DFT results

crystal  case  theory  remark  result
low-cristobalite SiO₂(101) with 4.9 single silanol groups per square nanometre  reaction O-La(iPrCp)2* + O3 → O-La(iPrCp)(iPrCpO3)* (oxidant's insertion; following O-H* + La(iPrCp)3 → O-La(iPrCp)2* + iPrCpH; the grafted La is bonded to two O and two OH of the surface), 1.63 nm² surface cell  r2SCAN+rVV10  not checked against measurements; an electron probably moves on adsorption; the reference surface relaxed to a lower form; the surface has already gained unpaired spins  adsorption energy prior to reaction, negative for binding -0.91 eV
(2×1) Si(100) with one fluorine atom chemisorbed on each atom of the surface dimers  etch step F2(g) → F (on a further Si) + F (on the site's neighbour Ge and the site's own Si), with the surface's Ge-Si (the named bond) parted (the first reaction of F2 near the Si-Ge back bond of (*Ge)2(*GeF)SiF; Ge in place of three of the site's Si neighbours), 1.18 nm² surface cell  HSE06-D3(BJ)//r2SCAN+rVV10  not checked against measurements  pre-reaction adsorption energy (negative = favorable) 0.00 eV; reaction energy from separated reactants to product -5.52 eV